Al3InO6 (R3, #146), Cd atom occupying an Al lattice site (site 2 of 3), 1/12 substitution by PBE+D3(BJ) -> total magnetization of the cell 1 Bohr magnetons, highest spin magnetic moment among all atomic sites 0.085 Bohr magnetons
In4TeSeS2, neutral In monovacancy (next to 1 In, 1 S and 2 Te) in a sheet, 32 atoms per supercell by DFT-PBE (remark: doubtful: the moment doesn't fit the electron count, so bands are partly filled on this k-mesh) -> total magnetization of the cell 0.500 Bohr magnetons, highest spin magnetic moment among all atomic sites 0.115 Bohr magnetons
Mo4SSe3Te4 (Pm, #6), neutral Se monovacancy (site 3 of 3), 24 atoms per supercell by rev-vdW-DF2 (remark: doubtful) -> total magnetization of the cell 0.121 Bohr magnetons, highest spin magnetic moment among all atomic sites 0.052 Bohr magnetons
2H-aluminium phosphide, neutral antisite Al on the P sublattice, 36 atoms per supercell by rev-vdW-DF2 (remark: doubtful) -> total magnetization of the cell 0.471 Bohr magnetons, highest spin magnetic moment among all atomic sites 0.043 Bohr magnetons
VTiO4 (Cmmm, #65), neutral Ti monovacancy, 24 atoms per supercell by WC -> total magnetization of the cell 0.000 Bohr magnetons, highest spin magnetic moment among all atomic sites 0.000 Bohr magnetons
GaAl2N3 (Cmc21), neutral N-on-Al antisite (site 2 of 2), 24-atom cell by DFT-PBE -> total magnetization of the cell 0.001 Bohr magnetons, highest spin magnetic moment among all atomic sites 0.164 Bohr magnetons
NbOCl3 (niobium(V) oxychloride) (P-42_1m, #113), N atom occupying an O lattice site, with 25% nitrogen by DFT (LDA) -> total magnetization of the cell 1 Bohr magnetons, highest spin magnetic moment among all atomic sites 0.300 Bohr magnetons
Zn2CdO3 (P6_3mc, #186), neutral Zn monovacancy (site 2 of 2), 36 atoms per supercell by PW91 (remark: doubtful: the moment doesn't fit the electron count, so bands are partly filled on this k-mesh) -> total magnetization of the cell 1.694 Bohr magnetons, highest spin magnetic moment among all atomic sites 0.369 Bohr magnetons
SrBaLi2F6 (P4/mmm, #123), Cd atom occupying a Li lattice site, with 12.5% cadmium by DFT-PBEsol -> total magnetization of the cell 1.001 Bohr magnetons, highest spin magnetic moment among all atomic sites 0.245 Bohr magnetons
phenacite-type germanium(IV) nitride, neutral Ge monovacancy, 28 atoms per supercell by DFT-PBE -> total magnetization of the cell 4 Bohr magnetons
CuNaSe (Cmme, #67), Ni atom occupying a Cu lattice site, biaxial ε∥ = +0.8% on (110), doping level 1/8 by DFT-PBE -> total magnetization of the cell 1.074 Bohr magnetons, highest spin magnetic moment among all atomic sites 0.672 Bohr magnetons
Al2GaInN4 (I-4, #82), neutral Ga monovacancy, 40 atoms per supercell by DFT-PBE -> total magnetization of the cell 3 Bohr magnetons, highest spin magnetic moment among all atomic sites 0.217 Bohr magnetons